Simulation summary

The (010) surface of Li2BrI (Cm) (10.8 Å film) was studied in HSE06, where its calculated lowest direct bandgap equals 5.496 eV.
Within PBEsol, P substituting for Te in Sc7Te (Cmcm) (1 in 4) (remark: doubtful: it relaxed to a cell whose proportions differ from the given one's by over 8%) is found to have an energy of substitution of -0.45 eV.